{"formula": "interstitial H near the interface of Al2O3 on cation-terminated In0.5Ga0.5As(001)", "case": "0.6 Å into the amorphous Al2O3 from interface 1, the upper cation-terminated (001) face of In0.5Ga0.5As against Al2O3, bonded to 1 O at charge +1, bonded to 1 O at charge -1", "xc": "DFT (r2SCAN)", "remark": "one site in one model; shallow levels aren't counted", "thermodynamically stable charge state for all Fermi levels in the In0.5Ga0.5As gap [e]": 1}